First-principles data

V2BaTeO8 (space group No. 14), substitutional F impurity at the O site, 4e site (0.37, 0.54, 0.95)
functional: r2SCAN with HSE06 band edges
N_unpaired (q = +1): 0.00
N_unpaired (q = 0): 1

BaZnF4 (space group Cmc21), O on F's site, site 4a at 0 0.47 0.36
functional: r2SCAN with HSE06 band edges
N_unpaired (q = +1): 2
N_unpaired (q = 0): 1
N_unpaired (q = -1): 0.00

delta-gallium monoselenide, substitutional I impurity at the Se site, Wyckoff site 2a, x = 0, y = 0, z = 0.36
functional: r2SCAN+rVV10 with HSE06 band edges
N_unpaired (q = +1): 0.00
N_unpaired (q = 0): 1
N_unpaired (q = -1): 0.00

α-Ga4GeO8 (space group C2/m), Ga on Ge's site
functional: r2SCAN with HSE06 band edges
remark: further charges may be stable
N_unpaired (q = 0): 1
N_unpaired (q = -1): 0.00